crystal; symmetry; case; theory; remark; result
a free-standing (-101) film of 8 cation layers cut from monoclinic (P21/c) Hf0.5Zr0.5O2; -; Hf and Zr in alternate planes, at -3% biaxial strain, bare; r2SCAN+rVV10; "not checked against measurements; the k-mesh can miss a band edge"; "ionisation energy (mean of both faces) 6.65 eV; electron affinity (mean of both faces) 2.47 eV; computed band gap (counting any surface states) 4.2 eV"
amorphous SiO2 after drying, with 1.4 free OH/nm² and exposed, strained Si centers; -; "C atom (in C2H4; bonded to 2 H and C, and to Si of the surface) of reacted C2H4 (inserted into a surface Si-O bond), 0.69 nm⁻² coverage"; PBEsol ΔSCF on r2SCAN+rVV10 geometries; "not checked against measurements; one small patch, and a learned potential made the glass; the surface is metastable, as it has a lower form; other products may be lower"; core-level C 1s binding-energy shift (relative to C bonded to 2 H and C in gaseous C2H4) -0.45 eV
In-Ga-Zn oxide (amorphous, 2:2:1 metal atomic ratio); -; Ga atom (bonded to 4 O at 1.85 to 1.88 Å), melt-quench model no. 2, without defects; LAK on r2SCAN geometries; "such values missed their lab check; a learned potential made the glass"; quadrupole coupling C_Q of ⁷¹Ga 15.4 MHz
cleavage of the ZrCl2–F bond in gas-phase ZrFCl2; -; -; r2SCAN-D4//ωB97X-D3(BJ); not checked against measurements; bond dissociation energy at 0 K 6.83 eV
Be2Ta3; P4/mbm; (111) surface orientation, in-plane transport direction orthogonal to [10-1], no grain boundaries, purely diffuse surface scattering; r2SCAN + a Boltzmann size-effect model; "not checked against measurements; its bulk resistivity comes from a calculation that missed its lab check; the phonons aren't converged"; "thin-film resistivity at 295 K (5 nm thick) 47.7 μΩ cm; thin-film resistivity at 295 K (10 nm thick) 41.6 μΩ cm; thin-film resistivity at 295 K (20 nm thick) 38.7 μΩ cm"
hydroxylated monoclinic HfO2(-111), with 2.3 terminal OH and 2.3 bridging OH per nm²; -; "surface Hf atom (bonded to 6 O, and to N of the adsorbate; 1.7 Å below the adsorbate-free surface's top heavy atom) beside the adsorbed product of the step O-Hf(NEtMe)3* + H2O → O-Hf(NEtMe)2(OH)* + HNEtMe (earlier: Hf(NEtMe)4 binds at O-H and loses NEtMe as HNEtMe), coverage 0.76 per nm²"; r2SCAN+rVV10; the product may have lower forms; "shortest bond length Hf-O 2.09 Å; longest bond length Hf-O 2.28 Å; bond length Hf-N (to the adsorbate) 2.40 Å"
amorphous InGaZnO4; -; "O atom (bonded to 2 In and 1 Ga; 3.87 Å from the defect) at an O vacancy (charge 0; the missing O was bonded to 2 In and 1 Ga; nearest metals In at 1.9 Å, In at 1.9 Å, Ga at 3.0 Å, In at 3.1 Å and Ga at 3.5 Å)"; LAK on r2SCAN geometries; "such values missed their lab check; a learned potential made the glass"; quadrupole coupling C_Q of ¹⁷O 4.66 MHz
amorphous In-Ga-Zn oxide (In:Ga:Zn = 1:1:4); -; "O atom (neighbours Ga at 1.82 Å (which has 4 O), Zn at 1.92 Å (4 O), In at 2.15 Å (4 O); 2.68 Å from the defect) at an O vacancy (charge +2; the missing O was bonded to 2 Ga and 1 Zn; nearest metals Zn at 2.6 Å, Ga at 3.0 Å, Zn at 3.1 Å, Ga at 3.1 Å and In at 3.1 Å)"; LAK on r2SCAN geometries; "such values missed their lab check; a learned potential made the glass; includes a lasting rearrangement of the glass"; "quadrupole coupling C_Q of ¹⁷O 4.18 MHz; field-gradient asymmetry η 0.28"
NiAl; Pm-3m; (2 2 -1) surface, unreconstructed, vicinal to (110), second lowest-energy edge termination in PBEsol at midway chemical potentials, whose least coordinated atom is Ni with 7 neighbours, with 0.5 fewer Al atoms per period than the crystal and its terraces would have; LDA on rescaled PBEsol geometries; not checked against measurements; surface energy (chemical potentials midway between the pure elements' limits) 2.4 J/m2
the reaction Ir(EtCp)(chd)* → Ir(cyclo[C(CHCH3)CHCHCHCH])(chd)* + H* on Ir(211); -; chd: 1,3-cyclohexadiene; RPBE//rev-vdW-DF2; the saddle is mainly another motion than the bond's breaking; "activation barrier from the adsorbed reactant 0.40 eV; energy of the transition state relative to the gas-phase reactant -1.51 eV"
splitting of RuCl(CO)* into co-products RuCl* and CO* on the (0001) face of ruthenium; -; -; harmonic transition-state theory on RPBE//rev-vdW-DF2; -; "log10 of the forward rate constant in s⁻¹ (200 °C) 7.5; log10 of the forward rate constant in s⁻¹ (300 °C) 8.5; log10 of the forward rate constant in s⁻¹ (400 °C) 9.2; log10 of the backward rate constant in s⁻¹ (300 °C, per site at unit coverages) 5.7"
gas-phase dissociative electron attachment e⁻ + TaCl5(NCMe) → TaCl4(NCMe)⁻ + Cl; -; NCMe: acetonitrile; PBE0-D3(BJ)//ωB97X-D3(BJ); not checked against measurements; thermochemical threshold energy at 0 K 1.85 eV
SiHMe3 adsorbed on Si(110), with one H on each top Si atom; -; molecular adsorption, coverage 0.80 nm⁻²; r2SCAN+rVV10; -; shortest nonbonded distance from adsorbate H to surface H 2.40 Å
A-type La2O3; -; H interstitial, charge 0, spin 1/2, about D3d symmetry, nucleus: O with 4 La at 2.35 to 2.44 Å and 1 H at 2.47 Å, 2.47 Å from the atom with the most spin, mean of 6 alike; DD-PBE0 on HSE06 geometries; this charge is never the stable one; "isotropic ¹⁷O hyperfine coupling a -11.3 MHz; axial ¹⁷O hyperfine coupling b (A∥ = a + 2b) -9.67 MHz; quadrupole coupling eQVzz/h of ¹⁷O -0.47 MHz; net spin on the atom (in its Voronoi cell) 0.054 electrons"
MgAl2O4 in the amorphous state; -; reaction Al-O + H2O → Al-OH + H-O of one molecule with one Al-O bond, lowest among the bonds of this kind examined; r2SCAN+rVV10; "barely checked against measurements; a learned potential made the glass; probably about 0.2 eV too low, to judge by coupled cluster on molecules; the search is unsure in glasses with a metal; the molecule may have easier ways to react"; transition-state energy (relative to the free gas and the empty glass) -0.17 eV
wurtzite GaN; -; pair made of a N vacancy defect and N-site As, lowest-energy configuration for each charge state; HSE; not checked against measurements; "lowest principal value of the elastic dipole (positive if it expands the crystal) (charge -1, Fermi level at the valence band top) 8.6 eV; middle principal value of the elastic dipole (positive if it expands the crystal) (charge -1, Fermi level at the valence band top) 15.5 eV; highest principal value of the elastic dipole (positive if it expands the crystal) (charge -1, Fermi level at the valence band top) 33.6 eV"